formula & case & functional & remark & standard electrode potential relative to the standard hydrogen electrode (SHE) [V] \\
\hline
2H⁺/2e⁻ reduction of [As(C2O4)(OH)4]⁻ to [As(C2O4)(OH)2]⁻ and 2 H2O in water & ligand, in any protonation state: oxalate & PBE0-D3(BJ)/SMD//B3LYP-D4 with no outer waters & the same calculation in ωB97M-V/SMD missed its lab check; the method's mean absolute error on like measurements is 0.38 V & 0.53 \\
1e⁻/1H⁺ reduction of [TiCl(OH)(H2O)4]²⁺ to [TiCl(H2O)5]²⁺ in water & - & PBE0-D3(BJ)/SMD//B3LYP-D4 with no outer waters & the same calculation in ωB97M-V/SMD missed its lab check; the method's mean absolute error on like measurements is 0.38 V & 0.66 \\
2H⁺/2e⁻ reduction of [GeCl3(OH)2]⁻ to [GeCl3]⁻ and 2 H2O in water & - & ωB97M-V/SMD//B3LYP-D4 with 12 explicit outer waters plus a DLPNO-CCSD(T) correction found without them & the method's mean absolute error on like measurements is 0.08 V & 0.09 \\